Calculated properties

NiAu4Cu5 [P4/mmm], (110) surface, 4.1 Å film by AM05 (remark: doubtful: it includes the strain energy of another functional's geometry) → γ_surf 1.8 J/m²
YTl2BiS4 [P2/m], neutral sulfur-on-bismuth antisite (SBi), 32-site supercell, all Δμ = 0 relative to the elemental phases by r²SCAN → energy of formation 2.9 eV
BaGeP2 [I-42d], (110) facet, d_slab = 5.1 Å by GGA-PBEsol → electron affinity χ 3.1 eV
Cu2InBi2Se2O4 [I4/mmm], tin on the indium site (SnIn), 1/4 substitution by LDA (remark: doubtful: it includes the strain energy of another functional's geometry) → energy of substitution 0.3 eV
HfPo [P63/mmc], (11-20) surface, 9.3 Å film by r²SCAN → mean NN distance 2.894 Å, geometric slab thickness excluding atomic radii 8.139 Å, smallest interatomic separation 2.780 Å
Ag3AuS2 [Ibam], (010) facet, d_slab = 12.7 Å by HSE12+SOC → electron affinity χ 3.1 eV
CaMgNi2In4 [Amm2], cadmium on the calcium site (CdCa), 1/4 substitution by PBEsol+DMFT → largest long-lived d-shell local moment in the paramagnetic state 0.040 μ_B, maximum short-time (τ = 0) d-shell moment 0.936 μ_B
BaCaSb [P4/nmm] by LDA → electronic DOS in a window of about ±0.2 eV centered on the Fermi energy 1.692 states/eV per atom
Sn6AsTe3S2 [C2/m], (010) facet, d_slab = 6.4 Å by GGA-PBEsol → calculated energy band gap 0.0 eV
PdCuSn4 [Fmmm], neutral B interstitial, 24-atom cell by r²SCAN → largest displacement of a host atom 0.242 Å
BaSrNi2Pb6 [Amm2] by HSE → formation energy per atom -0.3 eV atom⁻¹
NbMo4SSe9, neutral selenium vacancy (VSe) (site 2 of 5) in a sheet, supercell size: 30 atoms by r²SCAN+SOC (remark: doubtful) → work function 5.5 eV
InGeGaTe3 [P3m1] by WC → calculated energy band gap 0.0 eV
CrN2 (chromium dinitride) [P6_3/mmc], tungsten on the chromium site (WCr), 1/18 substitution by MACE-MPA-0 (machine-learned potential) → energy of substitution -0.1 eV
Pd2CuAl4 [P4/mmm], gallium on the aluminum site (GaAl), 1/16 substitution by BEEF-vdW (remark: doubtful: it includes the strain energy of another functional's geometry) → energy of substitution 0.4 eV
BaVO3 [R-3m] by HSE → calculated energy band gap 0.0 eV
CuAlF6 [R-3], (11-20) facet, d_slab = 9.7 Å by GGA-PBEsol → total magnetic moment per atom 0.1 Bohr magnetons per atom
YTl2InBr6 [R3], cadmium on the indium site (CdIn), 1/4 substitution by GGA-PBEsol → energy of substitution 1.0 eV
Cu8Sb, thin (110)-oriented layer, thickness ≈ 11 Å, Mn substituted for the outermost Cu by GGA-PBEsol → mean NN distance 2.540 Å, thickness between the outermost atoms 9.474 Å, nearest-neighbour distance from a substitution site to the rest of the slab 2.572 Å
Hf3ZrMn2GaSb2 [Amm2] by HISS (remark: not the ground state; doubtful: it relaxed to a cell whose proportions differ from the given one's by over 8%) → volume 22 Å^3/atom
β-gallium sesquiselenide, rhodium on the gallium site (RhGa) (site 1 of 2), x_Rh = 8.33% by HSEsol (remark: doubtful) → calculated width of the largest electronic gap close to E_F 0.843 eV [experiment: undoped Ga2Se3 (β, Cc): band gap = 2.04 eV (77 K, indirect, electroabsorption)]
Sc5Sn3 [P63/mcm], neutral Sc vacancy (15-fold site), 32-atom cell, Sn-rich by r²SCAN+SOC → energy of formation 1.7 eV
AlB2-type zirconium boride, (10-11) facet, d_slab = 6.5 Å by r²SCAN+SOC → γ_surf 2.9 J/m²
MnWPtNi [Pmmm] by WC → electronic DOS in a window of about ±0.4 eV centered on the Fermi energy 0.817 states/eV per atom, near-E_F spin polarization -19.51 %, largest single-site spin moment (m_max) 1.561 μ_B